DFT results

Task: estimate the DFT (r2SCAN) result for Mn6RuRh (P4/mmm).
Answer: L* 80, a* value 0.00, b* 1 and CIELAB chroma C* 1

Q: What does DFT (r2SCAN) give for InRu5Sc4 (P4/mmm, tetragonal)?
A: The Sc 3d projected DOS at the Fermi level (states/eV per Sc atom) is 0.31, the Ru 4d projected DOS at the Fermi level (states/eV per Ru atom) is 1.12, the In 5s projected DOS at the Fermi level (states/eV per In atom) is 0.038 and the In 5p projected DOS at the Fermi level (states/eV per In atom) is 0.23.

Q: What does r2SCAN+U give for Ca4Mn2Al2O11 (Fmmm)?
A: The rate of change of the band gap with pressure is 9.7 meV/GPa, the computed hydrostatic deformation potential of the gap (dE_g/dlnV) is -1.60 eV, the computed volume deformation potential of the minimum direct band gap is -1.60 eV, the d(log moment)/d(log volume) is 0.49 and the bulk modulus of elasticity is 165 GPa.

Q: What does DFT (r2SCAN) give for BiCa2Pd6Sb (C2/m, monoclinic)?
A: The computed band gap is 0.0 eV.

Task: estimate the DFT (r2SCAN) result for Hf2MgNi9 (P4/mmm, tetragonal).
Answer: average volume per atom 12 Å³/atom

Q: What does DFT (r2SCAN) give for BeF5Rb3 (I4/mcm, tetragonal)?
A: The electron effective mass m* is 0.50 mₑ.

Task: estimate the DFT (r2SCAN) result for ZrCuAl (P-62m).
Answer: σ_abs/V for a small spherical nanoparticle in water at λ = 400–700 nm 15 μm²/μm³ and σ_abs/V for a small spherical nanoparticle in water at λ = 700–1350 nm 4.4 μm²/μm³

Q: What does DFT (r2SCAN) give for Nb4Zn5 (I4/mmm, tetragonal)?
A: The Nb 4d projected DOS at the Fermi level (states/eV per Nb atom) is 1.38 and the Zn 3d projected DOS at the Fermi level (states/eV per Zn atom) is 0.020.

Task: estimate the DFT (r2SCAN) result for As2Cu2KLi2 (R-3m, rhombohedral).
Answer: σ_abs/V for a small spherical nanoparticle in water at λ = 400–700 nm 16 μm²/μm³ and σ_abs/V for a small spherical nanoparticle in water at λ = 700–1350 nm 16 μm²/μm³

Q: What does DFT (r2SCAN) give for CaCu5Ga2 (Immm, orthorhombic)?
A: The average atomic basin volume of calcium from Bader analysis is 13.6 Å3, the average atomic basin volume of copper from Bader analysis is 15.1 Å3 and the average atomic basin volume of gallium from Bader analysis is 16.9 Å3.

Task: estimate the r2SCAN+rVV10 result for Br5CuRbY (C2/c, monoclinic).
Answer: electric field gradient (EFG) Vzz at copper nuclei -1.05 ×10²¹ V/m², asymmetry parameter of the electric field gradient at Cu 0.12, absolute value of the nuclear quadrupole coupling constant of copper 5.58 MHz and frequency of the uppermost Cu NQR line 2.80 MHz

Task: estimate the DFT (r2SCAN) result for GaO8Sb2Tl (Cmmm, orthorhombic).
Answer: E_above_hull 50 meV/atom, E_coh per atom 4.20 eV atom⁻¹, theoretical density 7.47 g cm⁻³ and E_form (SOC) -1.457 eV atom⁻¹

Q: What does r2SCAN+rVV10 give for MnS6Tl2Zr2 (C2/m, monoclinic)?
A: The [101] hole mass is 0.59 mₑ, the mh* (∥ b) is 3.4 mₑ and the hole mass 12° off [10−1] is 4.4 mₑ.

Task: estimate the DFT (r2SCAN) result for Ga2PdY (Cmcm, orthorhombic) (remark: metallic, and in good metals electrons carry most of the heat).
Answer: κel at 300 K from the Wiedemann–Franz relation 32 W/mK, bulk-to-shear modulus ratio 1.93, longitudinal speed of sound 4.88 km/s, transverse sound velocity 2.70 km/s, mean sound speed 3.01 km/s, Debye temperature (ΘD) 340 K and lower limit of lattice thermal conductivity 0.82 W/mK

Task: estimate the DFT (r2SCAN) result for CoFeGa2 (P4/mmm, tetragonal).
Answer: σ_abs/V for a small spherical nanoparticle in water at λ = 400–700 nm 17 μm²/μm³ and σ_abs/V for a small spherical nanoparticle in water at λ = 700–1350 nm 5.3 μm²/μm³

Q: What does DFT (r2SCAN) give for Y3RuZn (Fmmm)?
A: The formation energy from the elements is -0.3 eV atom⁻¹.

Task: estimate the r2SCAN shifted to the HSE06 gap + SOC result for Ba3Bi2N2Sr3 (P63/mmc, hexagonal).
Answer: refractive index at 589 nm (E ⊥ c) 3.40 and c-axis refractive index at 589 nm 3.39

Q: What does DFT (r2SCAN) give for Al7Y6 (R-3m, rhombohedral)?
A: The number of electrons in occupied 4d states per Y atom is 2.1, the centre of gravity of the occupied Y 4d states with respect to the Fermi energy is -1.48 eV, the number of electrons in occupied 3p states per Al atom is 2.3 and the centre of gravity of the occupied Al 3p states with respect to the Fermi energy is -2.80 eV.

Q: What does DFT (r2SCAN) give for Mg3Au4In (P4/mmm)?
A: The absorptive part of the interband relative permittivity at 0.5 eV is 79, the absorptive part of the interband relative permittivity at 0.75 eV is 44, the absorptive part of the interband relative permittivity at 1 eV is 30, the absorptive part of the interband relative permittivity at 1.25 eV is 36, the absorptive part of the interband relative permittivity at 1.5 eV is 39 and the absorptive part of the interband relative permittivity at 2 eV is 16.

Q: What does DFT (r2SCAN) give for Y4PdZn3 (P4/mmm)?
A: The worst-axis ρ0λ is 21.1 ×10⁻¹⁶ Ω m².

Task: estimate the DFT (r2SCAN) result for Nb2V3Mo (R-3m).
Answer: mean Bader charge on niobium atoms 0.59 e, mean Bader charge on vanadium atoms 0.07 e and mean Bader charge on molybdenum atoms -1.40 e

Q: What does r2SCAN+rVV10 give for PrFe(CN)6·4H2O (Cmcm, orthorhombic)?
A: The electron DOS mass mde is 5.6 mₑ, the effective density of states at the conduction band edge at 300 K is 3.3e+20 cm^-3, the ΔE to next CB (same spin) is 3.32 eV, the effective mass of holes is 7.3 mₑ, the valence band DOS mass is 5.6 mₑ and the valence-band effective DOS at 300 K is 3.3e+20 cm^-3.

Q: What does DFT (r2SCAN) give for IrLa3PtRhSn3 (P-6, hexagonal)?
A: The absorptive part of the interband relative permittivity at 0.5 eV is 31, the absorptive part of the interband relative permittivity at 0.75 eV is 15, the absorptive part of the interband relative permittivity at 1 eV is 13, the absorptive part of the interband relative permittivity at 1.25 eV is 21, the absorptive part of the interband relative permittivity at 1.5 eV is 26 and the absorptive part of the interband relative permittivity at 2 eV is 20.

Q: What does DFT (r2SCAN) give for Mn2NiRh5B2 (P4/mbm)?
A: The μ0M is 0.15 T and the DOS spin polarization at EF is -17 %.